1. Cr2 Mo5 (Fmmm), under biaxial strain of +1% in the (001) plane: revPBE theoretical E_gap 0.00 eV